First-principles data

Compound & Case & Functional & Remark & Result \\
\hline
C$_2$H$_4$ adsorbed on Si(110)-(1×1)-H with monolayer H termination of the top Si atoms & adsorbed as the whole molecule, 0.80 per square nanometre & r2SCAN+rVV10 & at best metastable, as a reacted form is lower in r2SCAN+rVV10 & deformation energy of the surface 0.00 eV; deformation energy of the adsorbate 0.00 eV; interaction energy of the deformed adsorbate and surface -0.16 eV; nonlocal dispersion term of the adsorption energy -0.11 eV; zero-point energy change on adsorption 0.02 eV; highest harmonic wavenumber of the adsorbate 3219 cm-1 \\
gas-phase dissociation GaMe2(NSi2H6) → GaMe(NSi2H6) + CH3 & - & CCSD(T)//ωB97X-D3(BJ) & not checked against measurements & bond dissociation energy at 0 K 3.29 eV \\
amorphous InGaZnO_x (In/Ga/Zn molar ratio 1/4/1) & Ga atom (neighbours O at 1.83, 1.85, 1.88 and 1.89 Å; nearest metal Ga at 3.02 Å; 4.37 Å from the defect) at an O vacancy holding one H (charge 0; as H on metal; the missing O was bonded to 2 Ga and 1 Zn; nearest metals Ga at 1.8 Å, Ga at 2.0 Å, Zn at 2.1 Å, Ga at 2.9 Å and Ga at 3.6 Å) & r²SCAN & not checked against measurements; a learned potential made the glass; it may ionize in a larger cell; this method's Ga and In couplings were 30 to 70% too small in two measured radicals; the isotropic part lacks core polarization; this form is never the stable one in HSE06 & isotropic ⁶⁹Ga hyperfine coupling 234 MHz; principal ⁶⁹Ga hyperfine value (smallest in size) 230 MHz; principal ⁶⁹Ga hyperfine value (middle in size) 230 MHz; principal ⁶⁹Ga hyperfine value (largest in size) 242 MHz \\
gas-phase reaction Cd(OH) → Cd + OH & - & CCSD(T)//PBE0-D3(BJ) & not checked against measurements & bond dissociation enthalpy at 298 K 127.0 kJ/mol \\
SiClOH adsorbed on Mo/Si-terminated tetragonal MoSi2(110) & - & rev-vdW-DF2 & - & shortest bond from adsorbate Si to surface Mo 2.37 Å; O-H bond length within the adsorbate 0.97 Å; O-Si bond length within the adsorbate 1.65 Å; Si-Cl bond length within the adsorbate 2.11 Å \\
GaN & rhodium substituting for gallium (Rh$_{\mathrm{Ga}}$) & DD-RSH-CAM & - & distance from the Rh atom to its nearest neighbour, N (charge +2) 1.89 Å; displacement of the Rh atom from the lattice site (charge +2) 0.05 Å; distance from the Rh atom to its nearest neighbour, N (charge +1) 1.94 Å; displacement of the Rh atom from the lattice site (charge +1) 0.08 Å; distance from the Rh atom to its nearest neighbour, N (charge 0) 1.99 Å; displacement of the Rh atom from the lattice site (charge 0) 0.03 Å \\
gaseous HfCp & name: (cyclopentadienyl)hafnium & ωB97M-V//ωB97X-D3(BJ) & not checked against measurements & vertical electron affinity 0.13 eV \\
reaction C2* → 2 C* on N-terminated ε-TaN(10-11) & - & r2SCAN+rVV10//rev-vdW-DF2 & the same calculation in rev-vdW-DF2 missed its lab check; a much lower path may exist & activation barrier from the adsorbed reactant 3.61 eV \\